First-principles data

## H-covered Ge(111), reaction Si2H6(g) + H* → Si2H5* + H2(g) (exchange with a surface group; the molecule's Si atom gives one of its own H atoms to the leaving group, and takes the surface's) at a surface Ge atom, 1.25 nm² cell
r²SCAN+rVV10 results
remark: not checked against measurements
E_ads before reaction (negative = bound): -0.20 eV
reaction energy ΔE, separated reactants → separated products: -0.42 eV
pre-desorption reaction energy, from separated reactants to adsorbed products: -0.46 eV
ΔE_des of the gaseous product: 0.04 eV

## Si(111) whose top-layer Si atoms each carry one H, etch step (*Si)SiH2(OH) + HF(g) → *SiH + SiH2F(OH)(g) (HF breaking the last Si-Si back bond), 1.15 nm² supercell
rev-vdW-DF2//r²SCAN+rVV10 results
remark: not checked against measurements
E_ads before reaction (negative = bound): -0.40 eV
overall reaction energy, separated reactants to separated products: -1.18 eV
energy of the adsorbed product state with respect to the separated reactants: -1.36 eV
energy change on desorption of the gaseous product: 0.18 eV

## clean β2(2×4) reconstruction of GaAs(001), reaction Zn(CH3)2(g) → ZnCH3* + CH3* (dissociative adsorption; ZnCH3 goes to the As atom and CH3 to the Ga atom) at a threefold atom at the trench's edge and the dimer atom that it bears (bare Ga and bare As), 2.55 nm² supercell
HSE06-D3(BJ)//r²SCAN+rVV10 results
remark: not checked against measurements
E_ads before reaction (negative = bound): -0.57 eV
reaction energy from separated reactants to product: -1.54 eV

## m-ZrO2(-111) surface hydroxylated with 4.5 bridge-bonded OH per nm², reaction O-H* + Zr(NMe2)4 → O-Zr(NMe2)3* + HNMe2 (first ligand exchange), 1.33 nm² supercell
rev-vdW-DF2//r²SCAN+rVV10 results
remark: not checked against measurements
E_ads before reaction (negative = bound): -2.44 eV
reaction energy ΔE, separated reactants → separated products: -2.20 eV
reaction energy for the lowest-energy site found, between separated reactants and separated products: -2.76 eV
pre-desorption reaction energy, from separated reactants to adsorbed products: -2.79 eV
ΔE_des of the gaseous product: 0.59 eV

## Si(001)-(2×1):Cl, reaction Ge2H6(g) + Cl* → GeH3* + GeH3Cl(g) (exchange with a surface group; the two bonds swap partners) at a surface Ge atom next to Si, 2.36 nm² supercell
RPBE//r²SCAN+rVV10 results
remark: not checked against measurements
E_ads before reaction (negative = bound): 0.15 eV
reaction energy ΔE, separated reactants → separated products: -0.11 eV
pre-desorption reaction energy, from separated reactants to adsorbed products: 1.08 eV

## amorphous SiO2 with 4.1 OH per nm², etch step (*O)3SiF + HF(g) → (*O)2SiF2 + *OH (HF breaking the Si-O back bond, with a neighbouring group of the surface as the proton's relay), at a site where one Si atom starts bonded to F at 1.59, O at 1.60, O at 1.63, O at 1.63 Å, 1.45 nm² cell
ωB97M-V//r²SCAN+rVV10 results
remark: not checked against measurements; one patch of a glass that a learned potential made; one site of one small amorphous model; the reference surface relaxed to a lower form; the surface is metastable, as it has a lower form
E_ads before reaction (negative = bound): -0.62 eV
reaction energy relative to the separated reactants: -1.47 eV
minimum ΔE_rxn over the sites sampled (separated reactants → product): -1.61 eV

## β-Ga2O3(010), hydroxylated, terminal OH 5.8 nm⁻², bridging OH 5.8 nm⁻², reaction O-H* + GaEt3 → O-GaEt2* + C2H6 (first ligand exchange), 1.37 nm² supercell
RPBE//r²SCAN+rVV10 results
remark: not checked against measurements
E_ads before reaction (negative = bound): 0.51 eV
reaction energy ΔE, separated reactants → separated products: -0.72 eV
reaction energy for the lowest-energy site found, between separated reactants and separated products: -0.78 eV
pre-desorption reaction energy, from separated reactants to adsorbed products: -0.42 eV
ΔE_des of the gaseous product: -0.31 eV

## hydroxylated α-Al2O3 substrate, (0001) face, bridging OH site density 15.3 nm⁻², reaction O-H* + AlMe2Cl → O-AlMeCl* + CH4 (first ligand exchange), 1.37 nm² supercell
HSE06-D3(BJ)//r²SCAN+rVV10 results
remark: not checked against measurements
E_ads before reaction (negative = bound): -2.13 eV
reaction energy ΔE, separated reactants → separated products: -2.73 eV
reaction energy for the lowest-energy site found, between separated reactants and separated products: -3.14 eV
pre-desorption reaction energy, from separated reactants to adsorbed products: -2.96 eV
ΔE_des of the gaseous product: 0.23 eV